{"compound": "AuCu5Ga2", "space_group": "I4/mmm", "system": "neutral Ga-on-Cu antisite (next to 8 Cu and 4 Ga), 32-atom cell, from the pure elements", "method": "optPBE-vdW", "remark": "doubtful: it includes the strain energy of another functional's geometry", "E_form [eV]": 0.3}
{"compound": "Ag3Cu2", "space_group": "#139", "method": "MEAM (force field)", "polycrystalline shear modulus in the Voigt-Reuss-Hill approximation [GPa]": 44.20, "E_VRH [GPa]": 118.5, "c11 [GPa]": 195.5, "c12 [GPa]": 84.20, "c13 [GPa]": 107.1, "c33 [GPa]": 135.2}
{"compound": "TiRuAl2", "space_group": "F-43m", "system": "neutral Ti-on-Ru antisite, 32-atom cell", "method": "DD-r2SCANH", "remark": "doubtful: the moment doesn't fit the electron count, so bands are partly filled on this k-mesh", "computed HOMO-LUMO energy gap ΔE_HL [eV]": 0.000, "net spin magnetic moment per cell [Bohr magnetons]": 3.5, "largest on-site spin moment [Bohr magnetons]": 1.207}
{"compound": "TaMoS2Se2", "space_group": "#26", "method": "r2SCAN+rVV10", "computed bandgap energy [eV]": 0.0}
{"compound": "NbRh", "space_group": "#10", "system": "(001)-oriented surface, 4.5-Å-thick slab", "method": "DFT (PBEsol)", "average nearest-neighbor distance [Å]": 2.609, "extent of the slab's atomic coordinates along the surface normal [Å]": 2.609, "shortest interatomic distance d_min [Å]": 2.609}
{"compound": "SrCrF5", "space_group": "#15", "system": "neutral fluorine vacancy (site 1 of 3), supercell of 28 atoms", "method": "r2SCAN meta-GGA", "avg. 1NN radial relaxation around the defect (+ outward, − inward) [Å]": -0.017, "max. displacement of host atoms [Å]": 0.179}
{"compound": "Y4SnTe4", "space_group": "#12", "system": "(010)-oriented surface, 8.6-Å-thick slab", "method": "SCAN+rVV10", "remark": "doubtful: it includes the strain energy of another functional's geometry", "surface energy [J/m²]": 0.9}
{"compound": "Mg5PdAl", "space_group": "P4/mmm", "method": "DFT (PBEsol)", "density of states N(E) averaged over approximately E_F ± 0.4 eV [states/eV per atom]": 0.354}